## GeSi2N4 (P21/m), +0.8% uniaxial strain along [010]
DFT-PBEsol results
a: 7.729 Å
length of lattice vector b: 2.989 Å
length of lattice vector c: 7.759 Å
mass density: 3.940 g/cm^3
average nearest-neighbor distance ⟨dNN⟩: 1.750 Å
minimum first-shell coordination distance d_min of N: 1.732 Å

## rhombohedral PbSiSb2 (R3m)
PBE+D3(BJ) results
a: 4.142 Å
length of lattice vector c: 27.94 Å
mass density: 5.746 g/cm^3
average nearest-neighbor distance ⟨dNN⟩: 2.681 Å

## trigonal V2CN (P-3m1), +2% strain applied along the [0001] axis
DFT-PBEsol results
a: 2.760 Å
length of lattice vector c: 10.70 Å
mass density: 6.021 g/cm^3
average nearest-neighbor distance ⟨dNN⟩: 2.076 Å
minimum first-shell coordination distance d_min of V: 2.069 Å
longest V–X distance (X = first-shell neighbor): 2.089 Å

## orthorhombic RbAgVO3 (Cmcm)
PBE+U results
a: 6.176 Å
length of lattice vector b: 11.30 Å
length of lattice vector c: 5.579 Å

## orthorhombic InAlPAs (Pmn2_1)
DFT-PBEsol results
a: 4.063 Å
length of lattice vector b: 7.083 Å
length of lattice vector c: 6.648 Å
mass density: 4.300 g/cm^3
average nearest-neighbor distance ⟨dNN⟩: 2.452 Å

## cubic Au4NF (P-43m), 2.5 GPa
DFT-PBEsol results
a: 4.768 Å
mass density: 12.57 g/cm^3
longest Au–X distance (X = first-shell neighbor): 2.156 Å
relative volume variation: -2.551 %

## trigonal Cd6SeSTe4 (P3), +1.2% strain applied along the [1-100] axis
DFT (r2SCAN) results
a: 7.858 Å
length of lattice vector c: 7.357 Å
mass density: 5.519 g/cm^3
average nearest-neighbor distance ⟨dNN⟩: 2.691 Å
minimum first-shell coordination distance d_min of S: 2.557 Å
longest S–X distance (X = first-shell neighbor): 2.603 Å

## tetragonal ordered In0.75Ga0.25Te (I-42m)
DFT-PBEsol results
a: 8.273 Å
length of lattice vector c: 6.897 Å
mass density: 6.505 g/cm^3
average nearest-neighbor distance ⟨dNN⟩: 2.880 Å

## cubic palladium diselenide
DFT-PBE results
a: 6.268 Å
mass density: 7.129 g/cm^3
average nearest-neighbor distance ⟨dNN⟩: 2.500 Å
minimum first-shell coordination distance d_min of Pd: 2.626 Å
longest Pd–X distance (X = first-shell neighbor): 2.626 Å
lab value: PdSe2 (distorted pyrite-type orthorhombic, Pbca): density 6.77 g/cm³

## orthorhombic TaNb5As2P4 (Imm2), -1% strain applied along the [001] axis
DFT-PBEsol results
a: 3.346 Å
length of lattice vector b: 3.382 Å
length of lattice vector c: 33.90 Å
mass density: 7.959 g/cm^3
average nearest-neighbor distance ⟨dNN⟩: 2.527 Å
minimum first-shell coordination distance d_min of Ta: 2.518 Å

## tetragonal HfTiZr2O8 (I-42m), (001) biaxial strain, ε = +2.25%
DFT (r2SCAN) results
a: 5.147 Å
length of lattice vector c: 10.30 Å
mass density: 6.537 g/cm^3
average nearest-neighbor distance ⟨dNN⟩: 2.000 Å
minimum first-shell coordination distance d_min of Zr: 2.082 Å
longest Zr–X distance (X = first-shell neighbor): 2.082 Å

## monoclinic ordered In0.75Al0.25N (Pm), (001) biaxial strain, ε = -1.5%
DFT (r2SCAN) results
a: 5.474 Å
length of lattice vector b: 3.366 Å
length of lattice vector c: 6.049 Å
mass density: 6.369 g/cm^3
average nearest-neighbor distance ⟨dNN⟩: 2.011 Å
minimum first-shell coordination distance d_min of N: 1.870 Å

## monoclinic CaGa4O7 (C2/c), (001) biaxial strain, ε = +2%
DFT-PBE results
a: 13.54 Å
length of lattice vector b: 9.407 Å
length of lattice vector c: 5.617 Å
mass density: 4.153 g/cm^3
average nearest-neighbor distance ⟨dNN⟩: 1.901 Å
minimum first-shell coordination distance d_min of Ca: 2.342 Å

## Ba2ZrTiO6 (Amm2)
DFT-PBE results
a: 8.151 Å
length of lattice vector b: 5.916 Å
length of lattice vector c: 5.961 Å
mass density: 5.890 g/cm^3
average nearest-neighbor distance ⟨dNN⟩: 2.137 Å

## monoclinic WMo2N3 (C2/m), -1.2% strain applied along the [001] axis
DFT-PBEsol results
a: 14.77 Å
length of lattice vector b: 2.835 Å
length of lattice vector c: 5.608 Å
mass density: 11.82 g/cm^3
average nearest-neighbor distance ⟨dNN⟩: 2.148 Å
minimum first-shell coordination distance d_min of W: 2.140 Å

## tetragonal ordered PbSe0.8Te0.2 (I-4m2)
DFT-PBEsol results
a: 4.867 Å
length of lattice vector c: 34.14 Å
mass density: 6.076 g/cm^3
average nearest-neighbor distance ⟨dNN⟩: 2.955 Å

## orthorhombic GdLaRu4Si4 (Cmmm), (010) biaxial strain, ε = +1%
DFT-PBEsol results
a: 5.964 Å
length of lattice vector b: 9.600 Å
length of lattice vector c: 5.962 Å
mass density: 7.907 g/cm^3
average nearest-neighbor distance ⟨dNN⟩: 2.540 Å
minimum first-shell coordination distance d_min of Ru: 2.374 Å

## tetragonal InLiO (P4/mmm)
DFT (LDA) results
a: 2.932 Å
length of lattice vector c: 4.424 Å
mass density: 6.017 g/cm^3
average nearest-neighbor distance ⟨dNN⟩: 2.119 Å

## trigonal ordered In0.5Ga0.5Bi (P3m1)
DFT-PBE results
a: 4.690 Å
length of lattice vector c: 7.732 Å
mass density: 6.791 g/cm^3
average nearest-neighbor distance ⟨dNN⟩: 2.843 Å

## hexagonal manganese monoselenide (P6_3/mmc), (11-20) biaxial strain, ε = +3.6%
DFT-PBEsol results
remark: not the ground state
a: 3.842 Å
length of lattice vector c: 5.873 Å
mass density: 6.114 g/cm^3
average nearest-neighbor distance ⟨dNN⟩: 2.609 Å
minimum first-shell coordination distance d_min of Se: 2.609 Å
longest Se–X distance (X = first-shell neighbor): 2.679 Å
lab value: unstrained MnSe (Fm-3m): density 5.55 g/cm³ (288 K); unstrained MnSe (NiAs type, P63/mmc): a = 3.87, c = 6.3 Å (powder, 4.2 K, neutron diffraction)

## rhombohedral lead titanium oxide (R3m), +1% strain applied along the [0001] axis
DFT-PBEsol results
a: 5.552 Å
length of lattice vector c: 6.966 Å
mass density: 8.119 g/cm^3
average nearest-neighbor distance ⟨dNN⟩: 1.992 Å
minimum first-shell coordination distance d_min of O: 1.865 Å
longest O–X distance (X = first-shell neighbor): 2.116 Å
lab value: unstrained PbTiO3 (P4mm): density 7.94 g/cm³

## trigonal Rb3Gd2Cl9 (P-3m1)
PBE+U results
a: 7.573 Å
length of lattice vector c: 9.616 Å

## hexagonal ZnSnS2 (P-6m2), 0.5 GPa
rev-vdW-DF2 results
a: 3.831 Å
length of lattice vector c: 16.89 Å
mass density: 3.842 g/cm^3
average nearest-neighbor distance ⟨dNN⟩: 2.433 Å
minimum first-shell coordination distance d_min of Zn: 2.233 Å
longest Zn–X distance (X = first-shell neighbor): 2.233 Å

## rhombohedral MnSbS3 (R-3)
rVV10 results
a: 6.438 Å
length of lattice vector c: 17.68 Å
mass density: 4.283 g/cm^3
average nearest-neighbor distance ⟨dNN⟩: 2.425 Å
minimum first-shell coordination distance d_min of S: 2.366 Å
longest S–X distance (X = first-shell neighbor): 2.929 Å